| Compound | Symmetry | System | Theory | Remark | Result |
|---|---|---|---|---|---|
| the reaction Ir(acac)(CO)2* → Ir(CH3C(O)CC(CH3)O)(CO)2* + H* on Ir(211) precovered with 7.7 CO per nm² | - | 1.82 nm² cell, acac: acetylacetonate | harmonic transition-state theory on rev-vdW-DF2 | this method missed its lab check on clean surfaces' barriers; an adsorbed state may be short-lived; it may split as it lands; the barrier may be far too high, as the path may not begin at the reactant's lowest pose; may be too fast, as any rise to the separated fragments isn't counted | log10 of the rate constant of the forward reaction in s⁻¹ at 200 °C 6.4; log10 of the rate constant of the forward reaction in s⁻¹ at 300 °C 7.6; log10 of the rate constant of the forward reaction in s⁻¹ at 400 °C 8.4 |
| monoclinic hafnium dioxide | P2$_1$/c, #14 | defect pair of substitutional Ti on the Hf site and substitutional Zr on the Hf site, charge -1, spin 1/2, about C1 symmetry, nucleus: Ti with 7 O at 2.03 to 2.32 Å, part of the defect and with the most spin | DD-PBE0 on HSE06 geometries | - | ∫(ρ↑ − ρ↓) dV over the atom's Voronoi cell 0.899 electrons |
| m-zirconium oxide | - | defect pair of substitutional C on the O site and substitutional Ge on the Zr site, charge -1, spin 1/2, on the O site with 4 Zr at a mean 2.21 Å, about C1 symmetry, nucleus: Zr with 6 O at 2.07 to 2.29 Å and 1 C at 2.50 Å, 2.5 Å from the atom with the most spin | PBEsol on HSE06 geometries | this charge is never the stable one; the isotropic part lacks core polarization | ⁹¹Zr anisotropic hyperfine coupling constant b (A∥ = a + 2b) -1.94 MHz |
| CH$_3$CHOH adsorbate on Ru(0001) predosed with 1.3 hfac per square nanometre | - | 1.59 nm² cell, hfac: hexafluoroacetylacetonate | r²SCAN+rVV10//rev-vdW-DF2 | the same calculation in rev-vdW-DF2 missed its lab check on clean surfaces | formation energy relative to CH$_4$(g), H$_2$O(g) and H$_2$(g) 1.05 eV |
| cubic scandium(III) oxide | Ia$\bar{3}$, #206 | substitutional F on the O site, total magnetic moment 0 μB for q = +1 and 1 μB for q = 0 | HISS | such values missed their lab check | lattice relaxation energy in charge state +1, starting from the relaxed structure of charge state 0 1.45 eV; Huang–Rhys S of the final charge state +1 after a vertical transition at the geometry of charge state 0 30; effective phonon energy at charge +1, +1/0 configuration coordinate 44 meV; effective phonon energy at charge 0, +1/0 configuration coordinate 42 meV; FWHM at 0 K of the luminescence from hole capture by a centre of charge 0 0.65 eV |
| t-phase HfO$_2$ (space group P42/nmc) with 6.25 cation% Al and 3.12 cation% W | - | stress-free, Hf$_{29}$Al$_2$WO$_{64}$ SQS supercell, one configuration | r2SCAN meta-GGA | not checked against measurements; the tetragonal cell is distorted, and is tetragonal only on average | smallest pseudocubic lattice constant 5.043 Å; second-longest pseudocubic lattice parameter 5.073 Å; longest pseudocubic axis 5.238 Å |
| bare θ-TaN(0001), ending in Ta | - | surface Ta atom (bonded to 3 N, and to F and Mo of the adsorbate; 0.1 Å above the adsorbate-free surface's top heavy atom) beside reacted MoF6 (split into F4Mo (on Ta) and 2 × F (on Ta)), adsorbed at a surface density of 1.12 × 10¹⁴ per cm² | PBEsol ΔSCF on r²SCAN+rVV10 geometries | its lab check passed, but had no case like this; the surface is metastable, as it has a lower form; its calibration, in a metal, may not carry over; other products may be lower | binding energy of the Ta 4f7/2 photoemission line (zero at the Fermi level, calibrated using one measured line) 22.86 eV |
| alpha-aluminium oxide | - | defect pair of substitutional C on the Al site and an Al monovacancy, lowest-energy configuration for each charge state | HSE06 hybrid DFT | the spin is unsure; the supercell may bias an open shell's anisotropy; not checked against measurements | defect level E(0/-1) − E$_v$, hydrostatic strain with ΔV/V₀ = -1.5% 1.397 eV; defect level E(0/-1) − E$_v$, hydrostatic strain with ΔV/V₀ = +1.5% 1.385 eV; Fermi level above E$_V$ at which the stable charge state changes between 0 and -1, with -2% biaxial strain in the (001) plane 1.347 eV; Fermi level above E$_V$ at which the stable charge state changes between 0 and -1, with +2% biaxial strain in the (001) plane 1.234 eV; ε(0/-1) − E$_{VBM}$ for the lowest-energy orientation under [100] uniaxial stress at -1% strain 1.364 eV; ε(0/-1) − E$_{VBM}$ for the lowest-energy orientation under [100] uniaxial stress at +1% strain 1.347 eV |
| Al(C5H7O2)Cl$_2$ adsorbed on Al-terminated NiAl(100) | - | acac: acetylacetonate | detailed balance with unit sticking on optB88-vdW//rev-vdW-DF2 | the same calculation in rev-vdW-DF2 missed its lab check on binding energies; an adsorbate has partly split | base-10 logarithm of the desorption rate constant in s⁻¹ at 200 °C -19.5; base-10 logarithm of the desorption rate constant in s⁻¹ at 300 °C -12.6; base-10 logarithm of the desorption rate constant in s⁻¹ at 400 °C -7.9 |
| reaction Co(iPr-amd)2* → Co(iPr-amd)* + iPr-amd* on Si-terminated CoSi2(111) precovered with 6.1 H per nm² | - | 1.49 nm² cell, iPr-amd: N,N'-diisopropylacetamidinate | harmonic transition-state theory on r²SCAN+rVV10//rev-vdW-DF2 | the same calculation in rev-vdW-DF2 missed its lab check on clean surfaces' barriers; the barrier may be far too high, as the path may not begin at the reactant's lowest pose; a lower path may have been missed; any barrier to entering the layer is left out; may be too fast, as any rise to the separated fragments isn't counted; may be bound too weakly, as this method favours another spin | log10 of the reactive sticking probability at 300 °C, assuming no blocking by the layer -2.4 |
| ruthenium monosilicide (RuSi) | Pm$\bar{3}$m, #221 | Ir diffusing by the vacancy mechanism, Si-site substitutional–vacancy pair, vacancy also on the Si site | RPBE on r²SCAN geometries | not checked against measurements; an upper bound; activation energies built on it missed their lab check | migration energy for three-dimensional diffusion 1.68 eV; maximum saddle-point energy of the dopant-moving jumps, with the lowest dopant–vacancy pair as zero 1.44 eV |
| 4H-SiC(0001) slab whose top-layer Si atoms are each capped with a single H | - | etch step (*C)3Si• + HF(g) → (*C)3SiF + H(g) (the dangling bond taking F from HF), A$_{cell}$ = 0.98 nm² | HSE06-D3(BJ)//r²SCAN+rVV10 with a CCSD(T) cluster correction | not checked against measurements; on the hexagonally stacked one of this polytype's two terraces | energy of adsorption before reaction (negative = favourable) -0.10 eV; reaction energy from separated reactants to separated products -0.73 eV |